Simulation summary

r2SCAN meta-GGA predicts that α-Ga$_{2}$O$_{3}$ (R-3c) with Mo at 3.12% of the Ga positions and a dopant density of 1.3 × 10²¹ /cm³ (periodic array of neutral dopants, at the undoped r2SCAN lattice) (remark: not checked against measurements) has a mean linear eigenstrain of the cell of 0.274 %, a Δc/c upon cell relaxation of 0.243 %, a relative linear expansion perpendicular to c expected on cell optimization of 0.289 %, a linear lattice strain per unit dopant concentration of 2.11 Å3 and a calculated lattice-strain contribution to the doping-induced band gap change of -0.092 eV.